DFT results

According to DFT (LDA), a vanadium-for-Sn substitution in SnSiGe₂ [P3m1, no. 156] (+2% (0001) epitaxial strain, dopant fraction 1/9) has a lattice constant a of 4.146 Å, a lattice constant c of 6.691 Å, a mean distance from the doped site to its 4 nearest neighbours of 2.413 Å and a change in volume per atom of -0.128 %.
According to DFT-PBEsol, FeCo₅ [P-6m2, no. 187] has a lattice constant a of 2.455 Å and a lattice constant c of 12.04 Å.
According to DFT-PBEsol, a Ta-for-Ti substitution (site 1 of 2) in MgCdTi₂O₆ [R3, no. 146] (substituted fraction x = 1/8) has a lattice constant a of 5.180 Å, a lattice constant c of 14.29 Å, a mean distance from the doped site to its 6 nearest neighbours of 1.996 Å and a change in volume per atom of 1.277 %.
At the DFT-PBEsol level, BiSb₃Te₆ [Cm, no. 8] shows a lattice constant a of 15.18 Å, a lattice constant b of 4.254 Å, a lattice constant c of 9.746 Å, a density of 7.093 g/cm³, a mean distance to the nearest neighbour of 2.906 Å and a β of the conventional cell of 94.78 °.